DFT results

* B1 CdSe: DFT-PBE lattice parameter a 5.748 Å, volumetric mass density 6.695 g/cm3, mean nearest-neighbour (NN) spacing 2.874 Å; vs observed: CdSe (cadmoselite, wurtzite type, P63mc): density = 5.66 g/cm³ (X-ray density)
* tetragonal BaCuHfO4 (No. 107), 8 GPa: DFT-PBE mean atomic volume 13 Å³ per atom